Q: What does r2SCAN meta-GGA give for La₂AsTe (P4/mmm, tetragonal)?
A: The θ_D from the mean sound velocity is 251.0 K.

Q: What does r2SCAN meta-GGA give for CsRbLi₃I₅ (Cm, monoclinic)?
A: The polycrystalline longitudinal sound velocity is 2.356 km s⁻¹, the isotropic aggregate V_S is 1.312 km s⁻¹ and the θ_D from the mean sound velocity is 129.1 K.